Calculated properties

crystal	symmetry	functional	E_vac − E_F [eV]
Dy2RhAg(110) surface	No. 225	r2SCAN meta-GGA	3.33